Calculated properties

the gas-phase reaction In(NMe2)2(OH) → In(NMe2)(OH) + NMe2 by PBE0-D3(BJ) => d(In-N) to the leaving ligand in the reactant 2.013 Å, total Wiberg-Mayer bond order to the leaving ligand 0.87, relaxed force constant of the dissociating bond 250 N/m, Q_Bader(L), L = leaving ligand, reactant geometry -0.52 e, ΔE_elec for dissociation into unrelaxed fragments 223 kJ/mol
gas-phase reaction In(NH2)(NMe2)2 → In(NMe2)2 + NH2 by PBE0-D3(BJ) => d(In-N) to the leaving ligand in the reactant 2.032 Å, total Wiberg-Mayer bond order to the leaving ligand 0.91, relaxed force constant of the dissociating bond 236 N/m, Q_Bader(L), L = leaving ligand, reactant geometry -0.53 e, ΔE_elec for dissociation into unrelaxed fragments 307 kJ/mol
gas-phase reaction In(NHMe)3 → In(NHMe)2 + NHMe by PBE0-D3(BJ) => d(In-N) to the leaving ligand in the reactant 2.019 Å, total Wiberg-Mayer bond order to the leaving ligand 0.89, relaxed force constant of the dissociating bond 247 N/m, Q_Bader(L), L = leaving ligand, reactant geometry -0.53 e, ΔE_elec for dissociation into unrelaxed fragments 268 kJ/mol